Simulation summary

The recoil ejection of H from the surface of clean Si(100)-p(2×2) (buckled dimers) + 1.7 HBr/nm² (outward normal impulse on the hydrogen atom, bound to 1 surface silicon atom and recessed 0.64 Å from the highest atom, 1.18 nm² simulation cell at 0 K) was studied in r²SCAN molecular dynamics (remark: this method missed its lab check on differences between elements' cohesive energies), where its E_th for recoil ejection equals 3.60 eV and its ratio of threshold recoil energy to frozen-atom removal energy equals 1.03. An In atom (bonded to 6 O; 3.61 Å from the defect) at interstitial H (charge -1; as a hydroxyl; nearest metals Ga at 2.4 Å, In at 2.7 Å, Ga at 2.8 Å, Ga at 3.0 Å and Ga at 3.0 Å) in amorphous 3:2:1 indium-gallium-zinc oxide was studied in HSE06 on r²SCAN geometries (remark: such values missed their lab check, which had only other elements; a learned potential made the glass; metals trap two of the electrons, and in HSE06 such forms are almost never as stable as charge +1), where its ¹¹⁵In nuclear quadrupole coupling constant (C_Q) equals -301 MHz. Within HISS, interstitial O atom in the vicinity of the a-Al2O3/a-InGaZnO4 interface (6.0 Å into the amorphous InGaZnO4 from interface 2, bonded to 2 O at charge +2, bonded to 1 Ga + 3 In + 1 Zn at charge -2, Fermi level at the VBM of amorphous InGaZnO4, against O2 molecules) (remark: one site in one model; the defect moves or rebonds away from this site; not checked against measurements) is found to have an E_f (q = 0) of 1.00 eV. Within rev-vdW-DF2, CH2CHCHC* on Al/Cu-terminated θ-CuAl2(101) (remark: this method missed its lab check; the surface itself rearranges) is found to have an E_form using CH4 gas and H2 gas as references of 4.86 eV. An In atom (bonded to 6 O at 2.09 to 2.52 Å) in amorphous 2:1:3 indium-gallium-zinc oxide (sample 3, generated by quenching, no defect introduced) was studied in LAK on r²SCAN geometries (remark: such values missed their lab check, which had only other elements; a learned potential made the glass), where its ¹¹⁵In nuclear quadrupole coupling constant (C_Q) equals 210 MHz. gaseous CuCl(C2H4) (name: chloro(ethylene)copper) was studied in CCSD(T)//ωB97X-D3(BJ) (remark: not checked against measurements; this method's vertical and adiabatic electronic energies are in an impossible order, so at least one is poor), where its vertical ionisation energy (VIE) equals 9.76 eV and its adiabatic IP equals 9.96 eV. the reactant complex of the gas-phase protolysis MoO2I2 + HN(CH3)2 → MoO2(N(CH3)2)I + HI (spin-zero state) was studied in PBE0-D3(BJ)//ωB97X-D3(BJ) (remark: not checked against measurements), where its enthalpy relative to the separated reactants at 298 K equals -81.9 kJ/mol. SiO2 in P4_12_12 (α-cristobalite structure, shear system (011)[100], remaining stresses zero) was studied in DFT (PBEsol) (remark: the same calculation in r2SCAN missed its lab check; in r2SCAN an instability sets in before the peak), where its theoretical shear strength at the first true-stress peak equals 16.6 GPa. Within r2SCAN meta-GGA, an O atom (bonded to 2 In and 1 Ga; 3.24 Å from the defect) at an O vacancy (charge +2; the missing O was bonded to 1 In and 3 Ga; nearest metals Ga at 1.8 Å, Ga at 2.3 Å, In at 2.8 Å, Ga at 3.2 Å and Ga at 3.5 Å) in amorphous oxide of In and Ga in the atomic ratio 1:2 (remark: not checked against measurements; a learned potential made the glass; without the cell's charged background, about 0.2 eV higher per unit of positive charge; with the core hole its sign may differ) is found to have an initial-state ΔBE(O 1s) vs. the O mean in the defect-free film of -0.29 eV and an initial-state O 1s core-level binding energy shift relative to the same atom in the defect-free structure of -0.17 eV. Ag on In's site in bixbyite In2O3 in Ia-3 (in its lowest form at each charge) was studied in HSE06 hybrid DFT (remark: the supercell may bias an open shell's anisotropy; not checked against measurements), where its minimum dE_f/dε over defect orientations for biaxial tensile strain in the (001) plane, q = -1, E_F at the VBM equals -62 meV/%, its maximum dE_f/dε over defect orientations for biaxial tensile strain in the (001) plane, q = -1, E_F at the VBM equals -28 meV/%, its dE_f/dε for uniaxial stress ∥ [110] (ε > 0 in tension, q = -1, E_F = E_VBM, min. over orientations) equals -30 meV/% and its max. dE_f/dε over orientations (uniaxial stress ∥ [110], tensile ε > 0, q = -1, E_F = E_VBM) equals 12 meV/%. the reaction PF2O* → PF2* + O* on Rh(100) was studied in optB88-vdW//rev-vdW-DF2 (remark: not checked against measurements), where its ΔE_rxn (species adsorbed separately) equals 0.42 eV. Within r²SCAN+rVV10//rev-vdW-DF2, the reaction SiHCl3* → SiHCl2* + Cl* on Si-terminated PtSi(011) (axes b < a < c) precovered with 3.8 CH2CHCH2 per nm² (supercell area of 1.58 nm²) (remark: not checked against measurements) is found to have a ΔE_rxn (species adsorbed separately) of -0.81 eV. Within DD-RSH-CAM, Pd_{i} in wurtzite CdSe is found to have a shortest Pd–Se bond length, q = +2 of 2.75 Å, a shortest Pd–Se bond length, q = +1 of 2.51 Å and a shortest Pd–Se bond length, q = 0 of 2.58 Å. The band of the C-H stretch of CH bonded to two C and Ru (5 modes per cell) at the reacting site after the step RuCp2 → Ru(C5H5)* + C5H5* on adsorbate-free W(110) (1.1 nm² surface cell) was studied in rev-vdW-DF2 (remark: the product may have lower forms), where its average length of the stretching bonds equals 1.089 Å. The Ti_{Hf}-H_{i} complex in HfO2 in Pca2_1 (charge -3, spin 1, about C1 symmetry, nucleus: Ti with 7 O at 2.18 to 2.41 Å, part of the defect and with the most spin) was studied in PBEsol on HSE06 geometries (remark: not checked against measurements; the electron may be partly the host's own; the sign means little, as η is near 1), where its C_Q(⁴⁷Ti) equals -25.0 MHz. Within r2SCAN meta-GGA, Ti diffusion along the Σ3 (112)[1-10] symmetric tilt grain boundary in fcc Al (remark: this method missed its lab check) is found to have a ΔE_sub of Ti relative to the most stable Ti state there of 0.00 eV, a ΔE(Ti_Al–V_Al) vs. the lowest-energy Ti configuration there of 0.48 eV and a relative energy of the Ti interstitial or interstitialcy, referenced to the most stable Ti state there of 0.84 eV. Within r²SCAN+rVV10//rev-vdW-DF2, the reaction Ta(N(CH3)2)2* → Ta(N(CH3)2)* + N(CH3)2* on Al-terminated Al3Ta(110) precovered with 17.2 Al per nm² (supercell area of 1.4 nm²) (remark: this method puts whole depositions too far uphill; the surface itself rearranges; an adsorbed state may be short-lived) is found to have a ΔE_rxn (species adsorbed separately) of -0.22 eV. the gas-phase protolysis SnH(CH3)3 + H2 → SnH2(CH3)2 + CH4 was studied in ωB97M-V//ωB97X-D3(BJ), where its ΔH_r(T = 298 K) equals -34.2 kJ/mol, its Gibbs free energy change for the reaction at 100 °C and 1 bar equals -40.4 kJ/mol, its Gibbs free energy change for the reaction at 200 °C and 1 bar equals -41.9 kJ/mol, its Gibbs free energy change for the reaction at 300 °C and 1 bar equals -43.1 kJ/mol and its Gibbs free energy change for the reaction at 400 °C and 1 bar equals -43.9 kJ/mol. P63mc 4H-SiC with 1.56% substitution of Si by Pb (7.6×10²⁰ cm⁻³) (dopants: neutral and periodic, site: hexagonal, neighbors: 4 C, lattice: undoped r2SCAN, site symmetry: 3m, SOC: off) was studied in TASK on r²SCAN geometries (remark: not checked against measurements; another form is close in energy, and other methods may prefer it), where its dopant scattering strength for electrons 0.00 eV from the band edge at scattering vector 1.18 Å⁻¹, as rms matrix element times cell volume equals 19 eV Å³. Within ωB97M-V//ωB97X-D3(BJ), the gas-phase silylation MoHCp(CO)3 + SiH4 → MoH(SiH3)(CO)3 + CpH (remark: not checked against measurements; the saddle lies below the separated products; a lower saddle may exist) is found to have a 298 K activation enthalpy for the singlet channel measured from the separated-reactant asymptote of 214.9 kJ/mol. RhCl adsorbed on Al/Rh-terminated RhAl(110) precovered with 4.0 Cl per nm² (1.01 nm² cell) was studied in rev-vdW-DF2, where its shortest Rh–Al bond length between adsorbate and surface equals 2.33 Å, its d_min(Rh_ads-Rh_surf) equals 2.70 Å, its shortest Cl–Rh bond length between adsorbate and surface equals 2.50 Å and its rhodium–chlorine bond length in the adsorbate equals 2.35 Å. V/Ag(111) (single adatom) was studied in transition-state theory on RPBE with r²SCAN+rVV10's prefactor (remark: the same calculation in r2SCAN+rVV10 missed its lab check on barriers; only a scale, as the barrier is under 3 kT), where its k_hop per path along the easiest direction (T = 25 °C) equals 6.5e+11 s⁻¹, its k_hop per path along the easiest direction (T = 100 °C) equals 7.8e+11 s⁻¹, its k_hop per path along the easiest direction (T = 250 °C) equals 9.8e+11 s⁻¹ and its k_hop per path along the easiest direction (T = 400 °C) equals 1.1e+12 s⁻¹. Within transition-state theory on r²SCAN+rVV10, the reaction Hf-O + H2 → Hf-H + H-O of one molecule with one Hf-O bond in Hf2Si2O5N2 (amorphous) (attack on Hf (linked to 4 O, 2 N) with O leaving (linked to 1 Si, 2 Hf, at 97° and 100° to the breaking bond), for one representative linkage of 2.11 Å) (remark: not checked against measurements; a learned potential made the glass; other bonds change too; the search is unsure in glasses with a metal; no tunnelling or back reaction) is found to have a decadic logarithm of the rate in s⁻¹, normalised per bond, with the dissolved molecules in equilibrium with 1 bar of gas at 400 °C of -13.6 and a decadic logarithm of the rate in s⁻¹, normalised per bond, with the dissolved molecules in equilibrium with 1 bar of gas at 900 °C of -5.2. Sc_{Si} in 4H-SiC (4H polytype, charge 0, spin 1/2, on the quasi-cubic site of Si, about Cs symmetry, nucleus: Si with 4 C at 1.87 to 1.88 Å, 1.87 Å from the atom with the most spin, mean of 3 alike) was studied in PBEsol on HSE06 geometries (remark: the isotropic part lacks core polarization), where its isotropic hyperfine constant a(²⁹Si) equals 13.9 MHz and its axial component b of the ²⁹Si hyperfine tensor (A∥ = a + 2b) equals -0.81 MHz.